DFT results

GGA-PBEsol run on 12-formula-unit rutile TiO₂ cell containing 3 B in place of Ti and 1 more in interstitial positions, energetically most favorable arrangement found, stress-free (P1), referred to the ideal rutile cell with a ≤ b (remark: the same calculation in PBEsol on the r2SCAN+rVV10 structure missed its lab check; the rutile cell is partly reconstructed; the rutile cell can't hold a distortion that may lower it) finished: optical dielectric constant along the a axis = 5.83, ε∞ along b = 5.49, ε∞ (E ∥ c) = 6.40
PBEsol on r2SCAN+rVV10 geometries run on Zn/Nb-substituted SrHfO₃ in the perovskite structure (1 Hf-site Zn and 2 Hf-site Nb per 8 f.u.), most favorable arrangement found, cell and ions relaxed, space group P1̄, referred to pseudo-cubic axes a ≤ b ≤ c (remark: this method missed its lab check) finished: optical dielectric constant along the a axis = 4.69, ε∞ along b = 4.66, ε∞ (E ∥ c) = 4.68
LDA run on SrZrO₃ (perovskite, 8 f.u. cell, 6 Sn in place of Zr), one quasi-random supercell, stress: none, space group: P21/m, pseudocubic axes: a ≤ b ≤ c (remark: the same calculation in PBEsol on the r2SCAN+rVV10 structure missed its lab check) finished: optical dielectric constant along the a axis = 4.36, ε∞ along b = 4.40, ε∞ (E ∥ c) = 4.39
LDA run on a (111) superlattice of perovskite BaTiO3 and BaZrO3, 3 and 1 cation planes in turn, stress-free, space group Cm, pseudocubic axes a ≤ b ≤ c (remark: the same calculation in PBEsol on the r2SCAN+rVV10 structure missed its lab check; functionals give different space groups) finished: optical dielectric constant along the a axis = 6.08, ε∞ along b = 6.08, ε∞ (E ∥ c) = 6.01
LDA run on MgO/ZnO superlattice (rock salt, (110) orientation), 2 and 2 cation planes in turn, stress-free, space group Pmmn, pseudocubic axes a ≤ b (remark: the same calculation in PBEsol on the r2SCAN+rVV10 structure missed its lab check) finished: optical dielectric constant along the a axis = 3.92, ε∞ along b = 3.92, ε∞ (E ∥ c) = 4.10